DFT results

1. Li3Pd2Be13 (space group P-6m2), (0001) face: DFT (PBEsol) E_surf 2.01 J m⁻²
2. BaGe4O9 (space group P321), (11-21) face: DFT (r2SCAN) E_surf 0.91 J m⁻²
3. ZnAl2SnN4 (space group I-4), (100) surface: DFT (r2SCAN) E_surf 2.86 J m⁻²
4. DyGa2Sn14 (space group F-43m), (110) face: DFT (r2SCAN) E_surf 0.60 J m⁻²
5. Cs3RbTe3S3 (space group P1), (10-1) surface: r2SCAN+rVV10 E_surf 0.27 J m⁻²
6. TaCoZn2 (space group Fm-3m), (100) face: DFT (r2SCAN) E_surf 0.95 J m⁻²
7. DyCuSi (space group P63/mmc), (10-13) face: DFT (r2SCAN) E_surf 1.54 J m⁻²
8. ordered Zr0.5Ti0.5O2 (space group I41/a), (114) face: r2SCAN+rVV10 E_surf 1.43 J m⁻²
9. Ag2AuGe2Si3P6 (space group Cm), (111) surface: DFT (r2SCAN) (remark: perhaps lowered by a distortion) E_surf 1.00 J m⁻²
10. Te8S (space group C2), (310) face: r2SCAN+rVV10 E_surf 0.26 J m⁻²
11. Cs6O (space group I4/mmm), (101) face: DFT (r2SCAN) (remark: perhaps lowered by a distortion) E_surf 0.06 J m⁻²
12. AlNbO3 (space group P-6m2), (11-20) face: DFT (r2SCAN) E_surf 2.01 J m⁻²